## Pt2AgCu5 (#65)
DFT (PBEsol) results
longest distance from Ag to its first shell of neighbours: 2.745 Å

## SnGe2Si2 (Cm), +1% biaxial strain in the (001) plane
r2SCAN meta-GGA results
lattice constant a: 13.59 Å
lattice constant b: 4.105 Å
lattice constant c: 9.967 Å
density: 4.410 g/cm³
mean distance to the nearest neighbour: 2.440 Å
shortest distance from Ge to its first shell of neighbours: 2.397 Å